r²SCAN run on tetragonal Cr-Fe-Al compound CrFeAl (space group I4mm, No. 107) finished: position of the reflectivity dip = 720 nm, R at the reflectance dip = 51 %
r²SCAN run on monoclinic Sr-Mg-Au compound Sr2MgAu2 (space group C2/m, No. 12) finished: zz component of the Mg electric-field-gradient tensor in its principal axis system = 0.33 ×10²¹ V/m², ηQ(Mg) = 0.29, Mg quadrupolar coupling constant CQ (absolute value) = 1.61 MHz, Mg NQR frequency ν_NQR (highest line) = 0.476 MHz
r²SCAN run on hexagonal Pt-Ag compound PtAg (space group P-6m2, No. 187) finished: Im ε_inter at ħω = 0.5 eV = 22, Im ε_inter at ħω = 0.75 eV = 21, Im ε_inter at ħω = 1 eV = 18, Im ε_inter at ħω = 1.25 eV = 19, Im ε_inter at ħω = 1.5 eV = 18, Im ε_inter at ħω = 2 eV = 13
r²SCAN run on monoclinic Ce-Ru-In compound CeRuIn (space group C2/m, No. 12) finished: In quadrupolar coupling constant CQ (absolute value) = 182 MHz, In NQR frequency ν_NQR (highest line) = 29.9 MHz